Simulation summary

compound	space group	system	functional	elastic strain energy [meV per atom]	mean biaxial stress (tension positive) [GPa]
Sn2Si3CGe4	Imm2	biaxially strained by +2% in the (001) plane, cell otherwise fixed	GFN1-xTB (tight binding)	9.815	3.473